Calculated properties

Calculations on cadmium at the indium position (Cd_{In}) (site 1 of 4) in GaIn2N3 (P3m1, trigonal) (with 25% cadmium) with PBE+D3(BJ) (remark: doubtful) yield a net μ_spin per cell of 0.002 μB and a highest spin magnetic moment among all atomic sites of 0.001 μB.

Calculations on gold at the cobalt position (Au_{Co}) (site 2 of 2) in NiCo3Si8 (Cmmm, orthorhombic) (1-in-6 replacement) with PBEsol yield a cell parameter a of 7.615 Å, a b of 10.82 Å, a c-axis lattice parameter of 3.810 Å, an average bond length at the dopant site (8 nearest neighbors) of 2.490 Å and a volumetric strain based on volume per atom of 4.203 %.

Calculations on ordered In0.25Ga0.75N (Cm, monoclinic) with LDA (remark: doubtful: it includes the strain energy of another functional's geometry) yield an E_form of -0.55 eV per atom.

With PBE, we obtain for the fct PtCo(110) surface (5.6 Å thick film) (remark: doubtful: it includes the strain energy of another functional's geometry) a surface formation energy of 2.38 J/m².

In the lab, AlNi (Pm-3m) shows a = 2.88 Å (B2, kappa-iii precipitate in cast nickel-aluminium bronze). With r2SCAN, we obtain for B2 AlNi (Pm-3m, cubic) a cell parameter a of 2.861 Å.

With PET-OMat-S+D3(BJ) (machine-learned potential), we obtain for InAlZnSe4 (I-4, tetragonal) an E_form of -0.68 eV per atom.

With rVV10, we obtain for the neutral oxygen vacancy (V_{O}) in Cu2SO4 (Fddd, orthorhombic) (28-atom cell, μ_i = μ_i(pure element)) an E_form of 2.50 eV.

With LAK, we obtain for tin at the germanium position (Sn_{Ge}) in Si2CGe (P3m1, trigonal) (1-in-9 replacement) (remark: doubtful: it includes the strain energy of another functional's geometry) a substitutional energy of 1.92 eV.

With PBE, we obtain for Ta substituting for V in NbVN2 (Pmm2) (1 in 8) a cell parameter a of 2.790 Å, a b of 2.880 Å, a c-axis lattice parameter of 4.969 Å, an average bond length at the dopant site (6 nearest neighbors) of 2.172 Å and a volumetric strain based on volume per atom of 1.522 %.

Calculations on the antifluorite Mg2Si(110) surface (9.0 Å thick film) with WC yield an ionisation energy of 3.83 eV.

With PBEsol, we obtain for Be3ZnO3Se (Pm) a cell parameter a of 5.155 Å, a b of 3.133 Å and a c-axis lattice parameter of 5.395 Å.

Calculations on the neutral silicon vacancy (V_{Si}) (site 3 of 5) in SnSi5C6 (P3m1, trigonal) (supercell of 48 atoms) with r2SCAN+rVV10 yield a calculated highest occupied to lowest unoccupied eigenvalue gap of 0.000 eV.

Calculations on the neutral yttrium vacancy (V_{Y}) in GaYInScN4 (P2/m, monoclinic) (supercell of 32 atoms) with PBEsol yield a mean radial displacement of the defect's first coordination shell (positive outward) of 0.104 Å and a maximum atomic displacement in the host lattice of 0.301 Å.

Calculations on a neutral arsenic-on-phosphorus antisite (As_{P}) (site 3 of 5) in a sheet of Ge5SiAsP5 (supercell of 36 atoms) with r2SCAN (remark: doubtful) yield an electron affinity (EA) of 4.13 eV.

With rVV10, we obtain for W3NbSe8 (P-6m2, hexagonal) an average DOS within approximately ±0.4 eV of the Fermi level of 0.260 states/eV per atom.

Calculations on the (010) surface of Al2In2BP5 (Cm) (7.7 Å film) with HSE06@PBE yield an electron affinity (EA) of 3.90 eV.